{"formula": "GaB2P3", "sg": "P3m1", "xc": "HSE", "computed VBM–CBM gap [eV]": 0.8}
{"formula": "molybdenum dichloride dioxide", "sg": "Cc", "xc": "r2SCAN+rVV10", "computed VBM–CBM gap [eV]": 2.3}
{"formula": "LaBiSc2O6", "sg": "R3", "xc": "HSE", "computed VBM–CBM gap [eV]": 4.3}
{"formula": "Li2RhGa", "sg": "F-43m", "xc": "HISS", "computed VBM–CBM gap [eV]": 0.0}
{"formula": "CaBiN", "sg": "Pmmn", "xc": "DFT-LDA", "computed VBM–CBM gap [eV]": 0.0}
{"formula": "ordered Si0.75Ge0.25O2", "sg": "Pmmm", "xc": "DD-r2SCANH", "computed VBM–CBM gap [eV]": 8.1}
{"formula": "ordered PbZnS0.5Se1.5", "sg": "R3m", "xc": "HISS+SOC", "computed VBM–CBM gap [eV]": 1.0}
{"formula": "Zr3S2Se4", "sg": "P3m1", "xc": "GW (G0W0@r2SCAN)", "computed VBM–CBM gap [eV]": 1.2}
{"formula": "MgZnSnO4", "sg": "Imma", "xc": "r2SCAN+D3(BJ)", "computed VBM–CBM gap [eV]": 2.8}
{"formula": "Zr4Cu", "sg": "I4/mmm", "xc": "SG4", "computed VBM–CBM gap [eV]": 0.0}
{"formula": "LaSi2TaO8", "sg": "I-4", "xc": "PBE0", "computed VBM–CBM gap [eV]": 5.4}
{"formula": "HgMoO4", "sg": "C2/c", "case": "+1.6% uniaxial strain along [100]", "xc": "r2SCAN0", "computed VBM–CBM gap [eV]": 4.5}